Crystal; System; Theory; Remark; Result
Al2O3 on GaN(0001); "O atom (bonded to 3 Al at 1.73 to 1.90 Å; 4.3 Å from the defect's centre; 2.9 Å into the amorphous Al2O3 from the interface at the Ga face (0001) of GaN) at interstitial H (charge -1; 3.3 Å into the amorphous Al2O3 from the interface at the Ga face (0001) of GaN) in a stack"; PBEsol ΔSCF on HSE06 geometries; "atoms' shifts narrowly missed their lab check; one small model of the interface; the glass has partly ordered; includes a wider rearrangement of the stack"; "O 1s CLS vs. mean BE inside defect-free a-Al2O3 -0.70 eV; O 1s binding energy shift due to initial-state effects, relative to the line averaged over the interior of the amorphous Al2O3 before the defect is introduced -0.69 eV; total minus initial-state O 1s BE shift, both measured from the mean line inside the amorphous Al2O3 with the defect absent -0.01 eV"
amorphous phase of In-Ga-Zn-O with 2:3:1 cation stoichiometry; O atom (neighbours Ga at 1.92 Å (which has 4 O), Ga at 1.97 Å (5 O), Ga at 1.98 Å (4 O), In at 2.43 Å (6 O)), quenched, defect-free, sample ID 6; LAK ΔSCF on r²SCAN geometries; "not checked against measurements; a learned potential made the glass"; O 1s binding energy relative to the average for oxygen in the defect-free film 0.55 eV
a-InZnO (In:Zn = 5:1); O atom (neighbours In at 2.10 Å (which has 5 O), In at 2.12 Å (5 O), In at 2.18 Å (6 O), In at 2.54 Å (6 O)), quenched, defect-free, sample ID 4; HSE06 ΔSCF on r²SCAN geometries; "not checked against measurements; a learned potential made the glass"; O 1s binding energy relative to the average for oxygen in the defect-free film -0.26 eV
amorphous In-Ga-Zn oxide (In:Ga:Zn = 1:4:1); O atom (neighbours Ga at 1.84 Å (which has 4 O), Ga at 1.88 Å (4 O), In at 2.15 Å (6 O)), defect-free, quenched sample 8; r²SCAN ΔSCF; "not checked against measurements; a learned potential made the glass"; O 1s binding energy relative to the average for oxygen in the defect-free film -0.15 eV